Computed values

- Mg14HfSn [Amm2], neutral Mg monovacancy (site 7 of 7), 32-atom supercell, referenced to the pure elements: MACE-MPA-0 (machine-learned potential) defect formation enthalpy ΔH_f 1.01 eV
- Pt4CuAl10 [I4/mmm], neutral Al monovacancy (site 2 of 3), 30-atom supercell, referenced to the pure elements: GGA-PBE defect formation enthalpy ΔH_f 2.36 eV
- dhcp silver, neutral vacancy (site 2 of 2), 36-atom supercell, referenced to the pure elements: SCC-DFTB (tight binding) defect formation enthalpy ΔH_f 1.31 eV
- WMoS4 [Pm], neutral S monovacancy (site 2 of 4), 36-atom supercell, referenced to the pure elements: optB88-vdW (remark: doubtful: it includes the strain energy of another functional's geometry) defect formation enthalpy ΔH_f 3.02 eV
- rock-salt PbSe [Fm-3m], neutral Pb-on-Se antisite, 32-atom cell, Se-rich: DFT-LDA (remark: doubtful: it includes the strain energy of another functional's geometry) defect formation enthalpy ΔH_f 3.12 eV
- K2Hg2BiSb [P-6m2], neutral Bi-on-Sb antisite, 24-atom cell, from the pure elements: revPBE (remark: doubtful: it includes the strain energy of another functional's geometry) defect formation enthalpy ΔH_f 0.32 eV
- Bi2Sb2Te5Se [P1], neutral Sb vacancy (site 2 of 2), 30-atom cell, from the pure elements: GGA-PBE defect formation enthalpy ΔH_f 1.66 eV
- IrCoAl4 [P4/mmm], neutral Ir monovacancy, 24-atom supercell, referenced to the pure elements: PET-MAD-S 1.6 (machine-learned potential) defect formation enthalpy ΔH_f 3.21 eV
- Lu2Si4TaNbO16 [P-4m2], neutral Si vacancy (site 1 of 3), 24-atom cell, from the pure elements: AM05 (remark: doubtful: it includes the strain energy of another functional's geometry) defect formation enthalpy ΔH_f 10.50 eV
- thallium(I) oxide, neutral Tl monovacancy in a sheet, O-rich environment, 36 atoms per supercell: MACE-MPA-0+D3(BJ) (machine-learned potential) defect formation enthalpy ΔH_f -0.10 eV
- Cu2CoSiS4 [I-42m], neutral Si-on-Cu antisite, 32-atom cell, from the pure elements: TPSS (remark: not the ground state; doubtful: it includes the strain energy of another functional's geometry) defect formation enthalpy ΔH_f 1.56 eV
- SiGe7 [Pmm2], neutral Ge monovacancy (site 5 of 5), Si-rich environment, 32 atoms per supercell: rVV10 (remark: doubtful: it includes the strain energy of another functional's geometry) defect formation enthalpy ΔH_f 2.59 eV
- Mg3H4O5 [P-3m1], neutral Mg vacancy (site 2 of 2), 48-atom cell, from the pure elements: SevenNet-l3i5 (machine-learned potential) (remark: doubtful: it includes the strain energy of another functional's geometry) defect formation enthalpy ΔH_f 9.32 eV
- Mg2HgZn2Te5 [Cm], neutral Mg antisite on the Te site (site 1 of 5), 30-atom supercell, referenced to the pure elements: GGA-PBE defect formation enthalpy ΔH_f 2.25 eV
- BaAl4 [I4/mmm], neutral Al interstitial, 25-atom cell, Ba-rich: GGA-PBEsol defect formation enthalpy ΔH_f 2.98 eV
- WMoN2 [P3m1], neutral N monovacancy (next to 1 Mo and 3 W), 36-atom supercell, referenced to the pure elements: GGA-PBE (remark: doubtful: it includes the strain energy of another functional's geometry) defect formation enthalpy ΔH_f 0.95 eV
- Ga2AlAs3 [P3m1], neutral As antisite on the Al site, 24-atom supercell, referenced to the pure elements: revPBE+D3(BJ) (remark: doubtful: it includes the strain energy of another functional's geometry) defect formation enthalpy ΔH_f 2.10 eV
- In4AlAs2Sb3 [Cm], neutral native Al interstitial, 30-atom supercell, referenced to the pure elements: GGA-PBE (remark: doubtful: it includes the strain energy of another functional's geometry) defect formation enthalpy ΔH_f 1.85 eV
- Ti4In2CN [P-3m1], neutral Ti monovacancy (next to 3 C), 32-atom supercell, referenced to the pure elements: GGA-PBEsol defect formation enthalpy ΔH_f 5.16 eV
- AuGaAl [R-3m], neutral Al interstitial, 24-atom cell, from the pure elements: PET-OMAD-S (machine-learned potential) defect formation enthalpy ΔH_f 1.02 eV
- Al2AsSb [R3m], neutral Al monovacancy (next to 1 As and 3 Sb), 52-atom supercell under +1.5% (0001) biaxial strain ({111} of the parent cubic lattice), pure-element chemical potentials: DFT-LDA (remark: doubtful) defect formation enthalpy ΔH_f 2.58 eV
- In2AsSb [P3m1], neutral native Sb interstitial, 36-atom supercell, referenced to the pure elements: GGA-PBEsol (remark: doubtful) defect formation enthalpy ΔH_f 2.12 eV
- In3Al3P2Sb4 [P3m1], neutral Al-on-In antisite (site 1 of 3), 36-atom cell, from the pure elements: PET-OMAD-S (machine-learned potential) defect formation enthalpy ΔH_f -0.23 eV
- TiSiC2 [P3m1], neutral C antisite on the Si site (site 1 of 2), 32-atom supercell, referenced to the pure elements: PET-OMAD-S (machine-learned potential) defect formation enthalpy ΔH_f 4.41 eV
- WMo3N4 [P-6m2], neutral Mo monovacancy (site 1 of 2), 32-atom supercell, referenced to the pure elements: GGA-PBEsol defect formation enthalpy ΔH_f 1.28 eV
- Sc5In2N7 [C2/m], neutral Sc monovacancy (site 1 of 3), 28-atom supercell, referenced to the pure elements: PET-OMat-S+D3(BJ) (machine-learned potential) defect formation enthalpy ΔH_f 9.51 eV
- α-LiH2N, neutral native H interstitial, 64-atom supercell, referenced to the pure elements: PET-OMat-S+D3(BJ) (machine-learned potential) defect formation enthalpy ΔH_f 0.42 eV
- Cd6Se5Te [P3m1], neutral Se monovacancy (site 2 of 5), 36-atom supercell, referenced to the pure elements: optB86b-vdW (remark: doubtful: it includes the strain energy of another functional's geometry) defect formation enthalpy ΔH_f 2.11 eV
- delafossite ScCuO2 [R-3m], neutral Li interstitial, 28-atom supercell, referenced to the pure elements: PET-OMAD-S (machine-learned potential) defect formation enthalpy ΔH_f -0.50 eV
- TaNbO5 [Pm], neutral Nb antisite on the Ta site, 28-atom supercell, referenced to the pure elements: PET-OMat-S (machine-learned potential) defect formation enthalpy ΔH_f 1.19 eV
- In2SeS [R3m], neutral native In interstitial, 28-atom supercell, referenced to the pure elements: PBE+D3(BJ) (remark: doubtful) defect formation enthalpy ΔH_f 1.66 eV
- SnPtS4 [Imma], neutral O interstitial, 24-atom supercell, referenced to the pure elements: GGA-PBEsol defect formation enthalpy ΔH_f -0.99 eV